DFT results

Formula	Symmetry	System	Functional	Remark	Formation enthalpy [eV]
thortveitite-type In2O7Si2	-	neutral vacancy on the oxygen sublattice (site 1 of 3), 33-atom supercell, elemental reference states	SevenNet-l3i5 (machine-learned potential)	-	5.06
Cd2HgS4Zn	P3m1, #156	neutral cadmium-on-zinc antisite, 32-atom supercell, elemental reference states	PBEsol	-	0.17
Mg3Al2N4	C2/c	neutral Al-on-Mg antisite (6-fold site), 36-atom cell, from the pure elements	PET-MAD-S 1.6 (machine-learned potential)	-	1.02
Ge2Si3	Cm	neutral Ge vacancy (next to 4 Ge), 30-atom cell, Si-rich	LDA	doubtful: it includes the strain energy of another functional's geometry	3.19
La3Pt3Bi4	I-43d	neutral Pt-on-Bi antisite, 40-atom cell, from the pure elements	r²SCAN	-	0.86
CGe11	P3m1, #156	neutral vacancy on the germanium sublattice (site 6 of 11), supercell size: 36 atoms, chemical potential limit: C-rich	r²SCAN	doubtful: it includes the strain energy of another functional's geometry	1.45
CN2ScZr2	P3m1, #156	neutral vacancy on the nitrogen sublattice (next to 6 Zr), 24-atom supercell, elemental reference states	PBEsol	-	3.66
Sc3AlIn2N6	P31m	neutral Sc vacancy, 36-atom cell, from the pure elements	r²SCAN+D3(BJ)	doubtful: it includes the strain energy of another functional's geometry	10.61
C5WZr4	R-3m, #166	neutral vacancy on the carbon sublattice (site 1 of 3), 30-atom supercell, elemental reference states	PBE	-	0.82
TaC	P63mc	neutral C interstitial, 36-atom cell, Ta-rich	revPBE	doubtful: it includes the strain energy of another functional's geometry	1.94
MgO3Zn2	Imm2, #44	neutral zinc-on-magnesium antisite, +1% biaxial strain in the (100) plane (cubic {110}), 30-atom supercell, referenced to the pure elements	BLYP	-	2.48
Al4As3P	Pmm2, #25	neutral phosphorus-on-aluminum antisite (next to 4 As), 32-atom supercell, elemental reference states	LDA	doubtful: it includes the strain energy of another functional's geometry	2.71
Al4In2NP5	P1, #1	neutral vacancy on the aluminum sublattice (site 3 of 4), 24-atom supercell, elemental reference states	PBEsol	doubtful	2.72
AsBiGaIn	R3m, #160	neutral vacancy on the bismuth sublattice, 28-atom supercell, elemental reference states	PBE	-	1.99
AsGa4P3	P-4m2, #115	neutral vacancy on the phosphorus sublattice (site 2 of 2), 32-atom supercell, elemental reference states	PBE	doubtful	3.27
SrCaRu2O6	Amm2	neutral O vacancy (site 2 of 4), 30-atom cell, from the pure elements	PBEsol	-	4.18